Computed values

Task: estimate the r2SCAN+rVV10 result for the etch step (*O)2SiF2 + HF(g) + H2O(g) → (*O)SiF3 + *OH + H2O(g) (HF breaking the Si-O back bond, with H2O as the proton's relay; once the site has reacted with 1 HF) on α-cristobalite SiO2(101) surface with 4.9 NH2 groups per nm² (1.63 nm² cell) (remark: the surface is metastable, as it has a lower form).
Answer: zero-point correction to the activation barrier (from the adsorbed state) -0.04 eV, zero-point correction to the transition-state energy (relative to the separated reactants) 0.15 eV, zero-point correction to the co-adsorption energy of both molecules before reaction 0.18 eV and zero-point correction to the reaction energy (from the separated reactants to the separated products) 0.11 eV